Computed values

| Crystal | Space group | Case | Functional | Result | observed |
|---|---|---|---|---|---|
| tetragonal AsHfSi | P4/nmm, tetragonal | - | r²SCAN | density 8.84 g/cm3; energy above the convex hull of competing phases 23 meV per atom; atomization energy per atom 5.41 eV/atom; density of states at the Fermi level 0.30 per eV per atom | - |
| tetragonal CuF3Sr2Te | P4/nmm, tetragonal | - | r²SCAN | density 5.35 g/cm3; energy above the convex hull of competing phases 11 meV per atom; atomization energy per atom 4.79 eV/atom | - |
| tetragonal KTe2Zr6 | I4/mmm, tetragonal | - | r2SCAN+rVV10 | density 6.18 g/cm3; energy above the convex hull of competing phases 76 meV per atom; atomization energy per atom 5.17 eV/atom; density of states at the Fermi level 1.02 per eV per atom | - |
| triclinic Co7Mo8O48PtSr16 | P-1, triclinic | - | r2SCAN+U | density 5.88 g/cm3; energy above the convex hull of competing phases 25 meV per atom | - |
| tetragonal BeNi4Ta | P4/nmm, tetragonal | - | r²SCAN | density 10.77 g/cm3; energy above the convex hull of competing phases 6 meV per atom; atomization energy per atom 5.44 eV/atom; density of states at the Fermi level 0.31 per eV per atom | - |
| tetragonal O24PdSn8Sr7 | P4mm, tetragonal | - | r2SCANh | density 6.43 g/cm3; energy above the convex hull of competing phases 48 meV per atom | - |
| trigonal LiMo10N12 | P-31m, trigonal | - | r²SCAN | density 8.14 g/cm3; atomization energy per atom 5.50 eV/atom; density of states at the Fermi level 0.263 per eV per atom | - |
| tetragonal Si7Tc4W28 | P4mm, tetragonal | - | r²SCAN | density 15.99 g/cm3; atomization energy per atom 7.31 eV/atom; density of states at the Fermi level 0.354 per eV per atom | - |
| triclinic Al16Hf7NO39P | P1, triclinic | - | r2SCAN0 | density 5.61 g/cm3; energy above the convex hull of competing phases 141 meV per atom | - |
| hexagonal Al17C18WZr36 | P-6m2, hexagonal | - | r²SCAN | density 5.52 g/cm3; energy above the convex hull of competing phases 78 meV per atom; atomization energy per atom 6.41 eV/atom; density of states at the Fermi level 0.37 per eV per atom | - |
| orthorhombic Be2MgTe4Zn | C222_1, orthorhombic | - | r2SCAN+rVV10 | density 4.67 g/cm3; energy above the convex hull of competing phases 90 meV per atom; atomization energy per atom 3.19 eV/atom | - |
| trigonal BiTe2 | P-3m1, trigonal | - | r²SCAN | density 7.57 g/cm3; atomization energy per atom 2.36 eV/atom; density of states at the Fermi level 0.74 per eV per atom | - |
| monoclinic MnO48V16Zn7 | C2/m, monoclinic | - | r²SCAN | density 4.34 g/cm3; energy above the convex hull of competing phases 6 meV per atom; atomization energy per atom 5.47 eV/atom | - |
| tetragonal AcBa2In2O10Ra2Sn | P4/mmm, tetragonal | spin-restricted | r²SCAN | density 7.76 g/cm3; atomization energy per atom 5.11 eV/atom; density of states at the Fermi level 0.075 per eV per atom | - |
| orthorhombic Mn5Sb2Sn10V | F222, orthorhombic | - | r2SCAN+rVV10 | density 7.85 g/cm3; energy above the convex hull of competing phases 81 meV per atom; atomization energy per atom 3.50 eV/atom; density of states at the Fermi level 0.57 per eV per atom | - |
| orthorhombic AgCl | Cmcm, orthorhombic | - | r2SCAN+rVV10 | density 5.05 g/cm3; energy above the convex hull of competing phases 67 meV per atom; atomization energy per atom 2.83 eV/atom | AgCl (Fm-3m): density = 5.56 g/cm³ (single crystal, 293 K), cohesive energy = 533.3 kJ/mol (298 K) |